First-principles data

We ran PBE on a PbSiGe2(010) slab (Cm) (film thickness 10.5 Å) and found that its ionization energy is 4.55 eV. When a (11-20) thin film of ordered Mg0.5Zn0.5O (approximately 8 Å thick, {110} in cubic notation) is calculated with HSE06@PBE, the ionization energy is 6.97 eV. When the (110) surface of zinc-blende SiGe (F-43m) (9.8 Å film, hydrogen-capped) is calculated with WC, the ionization energy is 4.41 eV. We ran r2SCAN+rVV10 on a sheet of MoSSe (P63mc) (2 layers) (remark: doubtful) and found that its ionization energy is 4.68 eV. When an antifluorite Na2Te(111) slab (film thickness 4.1 Å) is calculated with revPBE, the ionization energy is 4.02 eV. When the (110) surface of Pb3S2Se (I4/mmm) (6.0 Å film) is calculated with LDA, the ionization energy is 4.64 eV. We ran r²SCAN on the (010) surface of Al2GeSiO7 (Cm) (7.8 Å film) and found that its ionization energy is 7.68 eV. We ran LDA on a tetragonal MgF2(110) slab (film thickness 13.1 Å) and found that its ionization energy is 9.13 eV. When a KMgSb(100) slab (P4/nmm) (film thickness 9.7 Å) is calculated with HSE06@PBE, the ionization energy is 3.89 eV. We ran PBE+D3(BJ) on a free-standing 2D crystal of WPBr (R3m) (1L) (remark: doubtful) and found that its ionization energy is 6.00 eV. We ran r²SCAN on the (110) surface of diamond-cubic Ge (Fd-3m) (10.2 Å film, hydrogen-capped) and found that its ionization energy is 4.45 eV. We ran PBEsol+D3(BJ) on a sheet of AuBr (P42/ncm) (3 layers) and found that its ionization energy is 5.28 eV.